{"compound": "AlN", "space_group": "P63mc, #186", "system": "I1-type BSF on (0001), n-type, carrier concentration 2×10²⁰ cm⁻³", "method": "r²SCAN", "remark": "not checked against measurements", "fault energy [mJ/m²]": 93.4}
{"compound": "bare, unpassivated (110) RuAl", "system": "surface Ru atom (bonded to H, 6 Al and 4 Ru; level with the adsorbate-free surface's top heavy atom) beside reacted SiMe3(NHSiMe3) (split into C5H16NSi2 (on Ru) and CH3 (on Ru)), adsorbed at a surface density of 1.00 × 10¹⁴ per cm²", "method": "r2SCAN+rVV10", "remark": "other products may be lower", "bond length Ru-H [Å]": 2.06, "shortest bond length Ru-Al [Å]": 2.56, "longest bond length Ru-Al [Å]": 2.59, "shortest bond length Ru-Ru [Å]": 2.99, "longest bond length Ru-Ru [Å]": 3.04}
{"compound": "reaction Ti(NH)Cl2* + H* → Ti(NH)Cl* + HCl* on the N/Ti-terminated TiN(100) surface", "method": "rev-vdW-DF2", "remark": "this method missed its lab check; the path may rise further; a much lower path may exist; only an estimate, as no saddle converged; a reactant or product has no intact minimum", "activation barrier from the separately adsorbed reactants [eV]": 2.53}
{"compound": "the gas-phase reaction Ta3F15 → 3 TaF5", "method": "CCSD(T)//PBE0-D3(BJ)", "remark": "not checked against measurements", "dissociation enthalpy at 298 K [kJ/mol]": 230.0}
{"compound": "free-standing (100) slab of monoclinic (P21/c) ZrO2 with 7 cation layers", "system": "pristine surface", "method": "LDA on r2SCAN+rVV10 geometries", "remark": "not checked against measurements", "surface energy (mean of both faces) [J/m2]": 2.09, "energy relative to the bulk monoclinic (P21/c) phase [meV per cation]": 515.9, "magnitude of the difference between its faces' vacuum levels [eV]": 0.25}
{"compound": "GeH4 adsorbate on a substrate-free WSe2 monolayer", "system": "not dissociated, surface concentration 0.66E14 cm-2", "method": "r2SCAN+rVV10", "shortest nonbonded distance from adsorbate Ge to surface Se [Å]": 4.02, "largest change in Ge-H bond length on adsorption [Å]": 0.003}
{"compound": "W (110) surface, no adsorbates", "system": "etch step HF(g) → F (on 1 W) + H (on 2 W) (HF breaking its H-F bond), A = 1.13 nm² per surface cell", "method": "RPBE//r2SCAN+rVV10", "remark": "not checked against measurements", "adsorption energy before reaction (negative if bound) [eV]": -0.01, "reaction energy (from the separated reactants to the product) [eV]": -1.46}
{"compound": "splitting of chemisorbed SiHCl3 into adsorbed SiHCl2 and a chlorine adatom on Si-terminated MoSi2(112) with the tetragonal structure", "method": "harmonic transition-state theory on optB88-vdW//rev-vdW-DF2", "remark": "the same calculation in rev-vdW-DF2 missed its lab check on barriers", "log10 of the forward rate constant in s⁻¹ (200 °C)": 5.8, "log10 of the forward rate constant in s⁻¹ (300 °C)": 6.9, "log10 of the forward rate constant in s⁻¹ (400 °C)": 7.7, "log10 of the backward rate constant in s⁻¹ (300 °C, per site at unit coverages)": -4.3, "log10 of the reaction probability per collision from the gas (300 °C)": -5.0}
{"compound": "gas-phase reaction Si(CH2SiMe3)(OMe)3 → Si(OMe)3 + CH2SiMe3", "method": "r2SCAN-D4//PBE0-D3(BJ)", "bond dissociation enthalpy at 298 K [kJ/mol]": 378.8}
{"compound": "zinc-blende GeSi", "space_group": "F-43m, #216", "system": "Ta substitutional on Ge, ordered structure, charge state -1, 2 unpaired electrons", "method": "PBEsol (partly with r2SCAN force constants) + T-matrix", "remark": "not checked against measurements; leaves out scattering by the defect's spin or reorientation; from a small supercell, whose images affect the defect strongly; the real, disordered material conducts heat much less well", "resonant phonon-scattering frequency [THz]": 1.8}
{"compound": "[RuO(HO2)2(O2)(H2O)] (solvent: water)", "system": "trigonal bipyramidal, triplet, ligand bound by 3 O, protonated at O ×2; ligand, in any protonation state: peroxide", "method": "ωB97M-V/SMD//B3LYP-D4 with no outer waters", "remark": "a ligand is largely a radical, so the oxidation state is only formal", "HOMO energy [eV]": -9.230, "LUMO energy (may be a diffuse state) [eV]": -1.650, "continuum solvation energy [kJ/mol]": -129.8, "dipole moment [D]": 13.55}
{"compound": "C + Hf system (two neutral atoms in free space)", "system": "zero of energy at infinitely separated atoms, lowest electronic state obtained", "method": "scalar-relativistic ωB97M-V", "remark": "not checked against measurements", "interaction energy (0.2 Å apart) [eV]": 6932.1, "interaction energy (0.25 Å apart) [eV]": 4207.6, "interaction energy (0.3 Å apart) [eV]": 2737.8, "interaction energy (0.35 Å apart) [eV]": 1848.7, "interaction energy (0.4 Å apart) [eV]": 1278.3, "interaction energy (0.45 Å apart) [eV]": 905.6}
{"compound": "gaseous BMeCl2", "system": "name: dichloro(methyl)borane", "method": "ωB97M-V without VV10//ωB97X-D3(BJ)", "dipole moment [D]": 1.40}
{"compound": "adsorbed Ru(c-CH2CHCHCHCHCH)(CO)3 on Ru(10-15)", "method": "rev-vdW-DF2", "shortest bond from adsorbate Ru to surface Ru [Å]": 2.55, "shortest bond from adsorbate C to surface Ru [Å]": 1.95, "shortest bond from adsorbate O to surface Ru [Å]": 2.28, "longest C-C bond length within the adsorbate [Å]": 1.52, "longest Ru-C bond length within the adsorbate [Å]": 2.22, "longest C-O bond length within the adsorbate [Å]": 1.23}
{"compound": "amorphous In-Ga-Zn-O (In:Ga:Zn = 2:1:2)", "system": "O atom (neighbours Zn at 1.93 Å (which has 4 O), Zn at 2.02 Å (4 O), Zn at 2.05 Å (4 O), In at 2.26 Å (5 O); 3.93 Å from the defect) at an O vacancy holding one H (charge -1; as H on metal; the missing O was bonded to 3 In and 1 Ga; nearest metals Ga at 1.6 Å, In at 2.2 Å, In at 2.4 Å, In at 2.5 Å and Ga at 3.4 Å)", "method": "LAK ΔSCF on r2SCAN geometries", "remark": "not checked against measurements; a learned potential made the glass; the structure isn't a minimum in HSE06; it may ionize in a larger cell; metals trap two of the electrons, and in HSE06 such forms are almost never as stable as charge +1; without the cell's charged background, about 0.2 eV higher per unit of positive charge", "core-level O 1s binding-energy shift (relative to its element's mean in the defect-free film) [eV]": -0.83}
{"compound": "antipolar orthorhombic (Pbca) HfO2 with Bi on 12.5% of the cation sites and compensating vacancies on 3.12% of the O sites", "system": "stress-free, one quasi-random Hf28Bi4O62 cell", "method": "r2SCAN+rVV10", "mean Bader charge of Bi [e]": 1.97, "mean Bader charge of Hf [e]": 2.72, "mean Bader charge of O [e]": -1.36}